Crystal & Symmetry & Method & Remark & Result \\
\hline
rhombohedral VTi$_3$NaO$_3$ & #160 & r²SCAN+rVV10 & - & largest atom-resolved magnetic moment 1.18 μB; saturation magnetic polarisation J$_s$ 0.00 T; abs((N_↑ − N_↓)/(N_↑ + N_↓)) at E$_F$ 0.00 % \\
orthorhombic CoTc$_3$ & #25 & r²SCAN & - & largest atom-resolved magnetic moment 1.53 μB; saturation magnetic polarisation J$_s$ 0.01 T; abs((N_↑ − N_↓)/(N_↑ + N_↓)) at E$_F$ 1 %; energy advantage of parallel spin alignment over the best alternative arrangement -53 meV per magnetic atom \\
Ti2Ir2Au2Al & Amm2 & r²SCAN & the magnetic order is undecided & largest atom-resolved magnetic moment 0.67 μB; saturation magnetic polarisation J$_s$ 0.00 T; abs((N_↑ − N_↓)/(N_↑ + N_↓)) at E$_F$ 0.00 %; energy advantage of parallel spin alignment over the best alternative arrangement 0.0 meV per magnetic atom \\
trigonal AlSc$_7$ & #164 & r²SCAN & the magnetic order is undecided & largest atom-resolved magnetic moment 0.40 μB; saturation magnetic polarisation J$_s$ 0.12 T; abs((N_↑ − N_↓)/(N_↑ + N_↓)) at E$_F$ 9 %; energy advantage of parallel spin alignment over the best alternative arrangement 3 meV per magnetic atom \\
Mg2NiO3 & P63/mmc & r²SCAN+U & the magnetic order is undecided & largest atom-resolved magnetic moment 1.69 μB; saturation magnetic polarisation J$_s$ 0.42 T; energy advantage of parallel spin alignment over the best alternative arrangement 0.0 meV per magnetic atom \\
Sc6TaTe7I7 & P-3 & r²SCAN+D4 & the magnetic order is undecided & largest atom-resolved magnetic moment 1.07 μB; saturation magnetic polarisation J$_s$ 0.03 T; energy advantage of parallel spin alignment over the best alternative arrangement 0.0 meV per magnetic atom \\
orthorhombic NdBa$_2$N$_2$ & #71 & r²SCAN+rVV10 & 4f moments left out; the magnetic order is undecided & largest atom-resolved magnetic moment 0.06 μB; saturation magnetic polarisation J$_s$ 0.07 T; abs((N_↑ − N_↓)/(N_↑ + N_↓)) at E$_F$ 4 % \\
hexagonal NbSi$_2$N$_4$ & #187 & r²SCAN & - & largest atom-resolved magnetic moment 0.37 μB; saturation magnetic polarisation J$_s$ 0.00 T; energy advantage of parallel spin alignment over the best alternative arrangement -5 meV per magnetic atom \\